DFT results

[AM05] HfSiO₄ (space group P2): mean electron mass = 1.93 m_e